Computed values

According to r2SCAN, SiC (carborundum) (P3m1, no. 156) (for T = 600 K) has a frequency at which the normalised accumulated lattice thermal conductivity reaches 50% of 199 cm-1 and a frequency at which the normalised accumulated lattice thermal conductivity reaches 90% of 395 cm-1. According to r2SCAN, pyrochlore gadolinium stannate (for T = 600 K) has a frequency at which the normalised accumulated lattice thermal conductivity reaches 50% of 49 cm-1 and a frequency at which the normalised accumulated lattice thermal conductivity reaches 90% of 223 cm-1. According to r2SCAN, FSTb (P4/nmm, no. 129) (for T = 600 K) has a frequency at which the normalised accumulated lattice thermal conductivity reaches 50% of 67 cm-1 and a frequency at which the normalised accumulated lattice thermal conductivity reaches 90% of 223 cm-1. At the r2SCAN level, BaW2TeO9 (P21) (at 600 K) shows a frequency at which the normalised accumulated lattice thermal conductivity reaches 50% of 40 cm-1 and a frequency at which the normalised accumulated lattice thermal conductivity reaches 90% of 376 cm-1.